With optB88-vdW, we obtain for an isolated sheet of ZrV2Te6 [No. 12] (2 layers thick) (remark: doubtful: the cells may differ in a second way, such as a distortion that only some of them made, so their differences needn't come from the stated change) a net magnetic moment of 0.30 μB/atom.

With HSE06, we obtain for VNi5As [No. 123] a net magnetic moment of 0.29 μB/atom.

Calculations on CuMoO4-III [No. 2] with HSEsol (remark: not the ground state) yield a net magnetic moment of 0.17 μB/atom.

With r²SCAN+rVV10, we obtain for the (11-20) surface plane of Pd2NiAu [No. 166] (thickness t = 8.3 Å) a net magnetic moment of 0.40 μB/atom.

With MS-PBEl, we obtain for Ta2MnOs [No. 123] a net magnetic moment of 0.00 μB/atom.

With LDA, we obtain for the (10-10) surface plane of Rb2LiCrBr6 [No. 164] (thickness t = 6.3 Å) a net magnetic moment of 0.30 μB/atom.

With PBEsol+SOC, we obtain for ZrTiVSe6 [No. 8] a net magnetic moment of 0.13 μB/atom.

With r²SCAN, we obtain for the (11-20) surface plane of Ti4CrAlN2 [No. 187] (thickness t = 4.4 Å) a net magnetic moment of 0.30 μB/atom.

Calculations on VNbO4 [No. 12] with GAM yield a net magnetic moment of 0.33 μB/atom.

With PBEsol, we obtain for CoAgCu [No. 12] a net magnetic moment of 0.53 μB/atom.

Calculations on Pd2CoCuO4 [P2/m] with LDA (VWN) yield a net magnetic moment of 0.12 μB/atom.

With r²SCAN, we obtain for the (001) surface plane of CoTi2Se4 [No. 12] (thickness t = 10.7 Å) a net magnetic moment of 0.39 μB/atom.

With PBEsol+SOC, we obtain for HNiOCl [No. 160] a net magnetic moment of 0.50 μB/atom.

Calculations on Rb2MoWBr12 [No. 166] with LDA yield a net magnetic moment of 0.12 μB/atom.

With HSE12s, we obtain for Pt6Ni5P [No. 71] a net magnetic moment of 0.60 μB/atom.

Calculations on Ba3LaRuZnO8 [No. 38] with PBEsol yield a net magnetic moment of 0.21 μB/atom.

Calculations on the (100) surface plane of Fe7Ir [No. 139] (thickness t = 8.0 Å) with HSE06 yield a net magnetic moment of 2.69 μB/atom.

Calculations on a thin film exposing the (11-20) face of BaPdAs (thickness ~9 Å, Co replacing the outermost Pd atoms) with PBEsol yield a net magnetic moment of 0.37 μB/atom.

Calculations on NiCO5 [No. 1] with r²SCAN+rVV10 (remark: doubtful: the run may have ended in a false, metastable or unconverged electronic or spin state) yield a net magnetic moment of 0.29 μB/atom.

With r²SCAN, we obtain for the (100) surface plane of inverse trirutile WV2O6 (thickness t = 4.6 Å) a net magnetic moment of 0.44 μB/atom.

With PBEsol, we obtain for the (110) surface plane of Nb5CrMn4 [No. 123] (thickness t = 8.6 Å) a net magnetic moment of 0.29 μB/atom.

With r²SCAN+rVV10, we obtain for the (010) surface plane of La3Co2Ni4 [No. 12] (thickness t = 5.9 Å) a net magnetic moment of 0.43 μB/atom.

Calculations on Ba2EuReO6 [No. 225] with PBEsol+SOC (remark: not the ground state) yield a net magnetic moment of 0.67 μB/atom.

Calculations on the (110) surface plane of Heusler TaCo2Al (thickness t = 4.2 Å) with r²SCAN yield a net magnetic moment of 0.42 μB/atom.